First-principles data

r2SCAN+rVV10 run on monoclinic K3Pu2SbTe6 in C2/m finished: mean Bader charge on potassium atoms = 0.79 e, mean Bader charge on plutonium atoms = 1.62 e, mean Bader charge on antimony atoms = 0.77 e, mean Bader charge on tellurium atoms = -1.06 e
r²SCAN run on monoclinic Pd6ZnAs2 in C2/m finished: ρλ figure of merit along the worst transport axis = 16.9 ×10⁻¹⁶ Ω m²
r²SCAN run on hexagonal yttrium fluorosulfide finished: average electron effective mass = 0.73 m_0
r2SCAN+rVV10 run on monoclinic SrAsS3 in P21/c finished: average electron effective mass = 1.80 m_0
r2SCAN+rVV10 run on monoclinic Cs2LaPrSe4 in P2/m (remark: 4f levels left out) finished: calculated energy band gap = 2.27 eV
r2SCAN+rVV10 run on trigonal CsNaTcI6 in P312 finished: electron density-of-states effective mass = 9.1 m_0, conduction-band effective DOS at 300 K = 6.8e+20 per cm³, separation between the lowest conduction band and the next one of the same spin = 0.00 eV, effective hole mass = 13 m_0, hole DOS mass m_dh = 9.9 m_0, effective density of states for holes at T = 300 K = 7.8e+20 per cm³
r²SCAN run on Sc3AuZn2 in P-3m1 finished: CIELAB lightness = 73, a* = 1, b* value = 4, chroma in the CIE L*a*b* colour space = 4
r²SCAN run on orthorhombic Al5P3Se3 in Pmm2 finished: c-axis electron effective mass = 0.35 m_0, electron effective mass m_e* along the b direction = 0.42 m_0, electron effective mass along [100] = 0.48 m_0